DFT results

With PET-MAD-S 1.6 (machine-learned potential), we obtain for tetragonal BaBrLaS2 (No. 129) a polycrystalline shear modulus in the Voigt-Reuss-Hill approximation of 17.81 GPa, a VRH Young's modulus of 45.51 GPa, an elastic stiffness coefficient c11 of 55.05 GPa, an elastic stiffness coefficient c12 of 28.62 GPa, an elastic stiffness coefficient c13 of 18.84 GPa and an elastic stiffness coefficient c33 of 64.62 GPa.

Calculations on rhombohedral AgCa2Cl6Li (No. 146) (at a pressure of 2 GPa) with vdW-DF yield an average volume per atom of 24.9 Å³ per atom.

With GGA-PBEsol, we obtain for tetragonal Al3CoMn2 (No. 123) ((001) plane strained biaxially by +3%) a strain perpendicular to the (001) plane of -6.384 %.

With HSE06+D3, we obtain for orthorhombic selenium dioxide (No. 26) ((010) plane strained biaxially by -1%) an absorption edge at α = 10 μm⁻¹ of 5.691 eV, a R(589 nm) of 9.940 %, a 589 nm refractive index of 1.921, an optical constant k at λ = 589 nm of 0.000, a 193 nm refractive index of 2.451 and an optical constant k at λ = 193 nm of 0.921. Measurements on unstrained SeO2 (P42/mbc) find a refractive index of 1.76 (at 589 nm).